First-principles data

At the vdW-DF2 level, BGa₃N₂P₂ in P3m1 shows a volume of 14.9 Å³ per atom.
At the DFT (PBEsol) level, CaGd2Zn6 in P6/mmm shows a volume of 20.0 Å³ per atom.
At the r²SCAN+D3(BJ)-ATM level, W3VS6Se2 in P3m1 (at 2 GPa) shows a density of states within about 0.4 eV of the Fermi level of 0.089 states/eV per atom, a spin polarisation near the Fermi level of -50.64 % and a largest spin moment on one atom of 0.864 μB.
At the MS-PBEl level, Nb2Co2SiGe in P-4m2 (+1.2% uniaxial strain along [001]) shows a volume of 14.9 Å³ per atom.
At the BLYP level, La₂Pt₃RhSn₄ in P-4m2 (pressure: 6 GPa) shows a computed band gap of 0.00 eV.
At the PBEsol+U level, F₆InMnV in P312 (under uniaxial strain of -3.6% in the [11-20] direction) shows a largest spin moment on one atom of 4.677 μB.
At the PBEsol0 level, cubic GeTe in Fm-3m (remark: doubtful) shows a computed smallest direct gap of 1.030 eV.
At the MACE-MPA-0 (machine-learned potential) level, CaPdGe in P21/c shows a volume of 20.9 Å³ per atom.
When CdS (wurtzite, zincblende) at ambient pressure is measured, the electron mass is 0.21 m_e (300 K). At the HSE06 hybrid DFT level, CdS in R3m (at 4.5 GPa) shows an electron effective mass of 0.17 electron masses.
At the r2SCAN meta-GGA level, AlGaLa₄Ru₄ in C2 (+2.4% equibiaxial strain in (100)) shows a computed band gap of 0.00 eV.
At the PET-OMat-S (machine-learned potential) level, Ca₂Co₂Mg in Immm shows a formation energy of 0.14 eV per atom.
According to r2SCAN meta-GGA, CuAgZnBr4 in P1 (P1 order with 67% unlike pairs) has an electron effective mass of 0.28 electron masses.